First-principles data

The (100) surface of TaSiAs (P4/nmm) (5.2 Å film) was studied in PET-OMAD-S (machine-learned potential), where its surface energy γ equals 2.13 J/m2.